Computed values

Task: estimate the HSE06 on r2SCAN geometries result for a Zn atom (bonded to 3 O at 1.84 to 1.98 Å) in low-density a-InGaZnO4 model with ρ = 4.75 g·cm⁻³ (quenched sample no. 5, free of defects) (remark: such values missed their lab check; a learned potential made the glass).
Answer: C_Q (e²qQ/h) of ⁶⁷Zn 50.0 MHz

Task: estimate the LAK on r2SCAN geometries result for a Zn atom (bonded to 5 O at 1.91 to 2.24 Å) in amorphous InGaZnO_x (In/Ga/Zn molar ratio 5/1/3) (quenched sample no. 2, free of defects) (remark: such values missed their lab check; a learned potential made the glass).
Answer: C_Q (e²qQ/h) of ⁶⁷Zn 20.8 MHz

Task: estimate the HSE06 on r2SCAN geometries result for a Zn atom (bonded to 3 O and 1 H; to 4 O without the defect; 1.74 Å from the defect) at an O vacancy holding one H (charge +1; as H on metal; the missing O was bonded to 1 Ga and 2 Zn; nearest metals Zn at 1.9 Å, Ga at 1.9 Å, Zn at 2.3 Å, Zn at 3.5 Å and In at 3.6 Å) in amorphous InGaZnO_x (In/Ga/Zn molar ratio 1/1/4) (remark: such values missed their lab check; a learned potential made the glass).
Answer: C_Q (e²qQ/h) of ⁶⁷Zn 12.9 MHz

Task: estimate the r²SCAN result for a Zn atom (bonded to 4 O; to 5 O without the defect; 3.75 Å from the defect) at interstitial H (charge -1; as a hydroxyl; nearest metals Zn at 2.4 Å, In at 2.6 Å, In at 2.8 Å, In at 2.9 Å and In at 3.1 Å) in amorphous InGaZnO_x (In/Ga/Zn molar ratio 5/1/6) (remark: such values missed their lab check; a learned potential made the glass; metals trap two of the electrons, and in HSE06 such forms are almost never as stable as charge +1; includes a lasting rearrangement of the glass).
Answer: C_Q (e²qQ/h) of ⁶⁷Zn 22.8 MHz and asymmetry parameter η of the electric field gradient tensor 0.59

Q: What does r²SCAN give for a Zn atom (bonded to 5 O; 3.98 Å from the defect) at an O vacancy holding one H (charge +1; as H on metal; the missing O was bonded to 4 Zn; nearest metals Zn at 1.8 Å, Zn at 2.0 Å, Zn at 2.5 Å, Zn at 3.0 Å and Ga at 3.0 Å) in non-crystalline Ga-Zn oxide of metal composition Ga:Zn = 1:2 (remark: such values missed their lab check; a learned potential made the glass)?
A: The C_Q (e²qQ/h) of ⁶⁷Zn is 27.9 MHz and the asymmetry parameter η of the electric field gradient tensor is 0.42.

Task: estimate the HSE06 on r2SCAN geometries result for a Zn atom (bonded to 4 O; 3.31 Å from the defect) at interstitial H (charge -1; as H on metal; nearest metals Zn at 1.7 Å, Zn at 1.8 Å, Zn at 2.5 Å, Zn at 2.6 Å and Zn at 3.0 Å) in non-crystalline In-Zn oxide of metal composition In:Zn = 1:3 (remark: such values missed their lab check; a learned potential made the glass; usually not the lowest form at this charge; includes a lasting rearrangement of the glass).
Answer: C_Q (e²qQ/h) of ⁶⁷Zn 26.2 MHz

Task: estimate the r2SCAN with semicore states result for a Zn atom (bonded to 4 O at 1.97 to 2.04 Å) in amorphous In-Ga-Zn oxide (In:Ga:Zn = 1:1:2) (defect-free, quenched sample 4) (remark: such values missed their lab check; a learned potential made the glass).
Answer: C_Q (e²qQ/h) of ⁶⁷Zn 29.3 MHz

Q: What does LAK on r2SCAN geometries give for a Zn atom (bonded to 4 O; 2.84 Å from the defect) at interstitial H (charge -1; as a hydroxyl; nearest metals Zn at 2.4 Å, Zn at 2.5 Å, Zn at 2.8 Å, In at 2.9 Å and Ga at 2.9 Å) in amorphous InGaZnO_x (In/Ga/Zn molar ratio 1/3/2) (remark: such values missed their lab check; a learned potential made the glass; metals trap two of the electrons, and in HSE06 such forms are almost never as stable as charge +1)?
A: The C_Q (e²qQ/h) of ⁶⁷Zn is 13.2 MHz.

Q: What does LAK on r2SCAN geometries give for a Zn atom (bonded to 4 O and 1 H; to 4 O without the defect; 1.90 Å from the defect) at interstitial H (charge -1; as H on metal; nearest metals Zn at 1.6 Å, Zn at 1.9 Å, Zn at 2.4 Å, Zn at 2.4 Å and Zn at 2.9 Å) in non-crystalline In-Zn oxide of metal composition In:Zn = 1:5 (remark: such values missed their lab check; a learned potential made the glass; usually not the lowest form at this charge)?
A: The C_Q (e²qQ/h) of ⁶⁷Zn is -24.2 MHz.

Q: What does HSE06 on r2SCAN geometries give for a Zn atom (bonded to 4 O; to 5 O without the defect; 3.05 Å from the defect) at an O vacancy holding one H (charge +1; as H on metal; the missing O was bonded to 2 In and 2 Zn; nearest metals Zn at 1.9 Å, In at 2.1 Å, In at 2.9 Å, Zn at 3.1 Å and Ga at 3.1 Å) in amorphous InGaZnO_x (In/Ga/Zn molar ratio 3/1/2) (remark: such values missed their lab check; a learned potential made the glass)?
A: The C_Q (e²qQ/h) of ⁶⁷Zn is 33.3 MHz.

Task: estimate the HSE06 on r2SCAN geometries result for a Zn atom (bonded to 4 O; 2.45 Å from the defect) at interstitial H (charge +1; as a hydroxyl; nearest metals Zn at 2.4 Å, Zn at 2.5 Å, Zn at 2.5 Å, Zn at 2.6 Å and Ga at 2.8 Å) in amorphous InGaZnO_x (In/Ga/Zn molar ratio 1/3/6) (remark: such values missed their lab check; a learned potential made the glass).
Answer: C_Q (e²qQ/h) of ⁶⁷Zn 20.4 MHz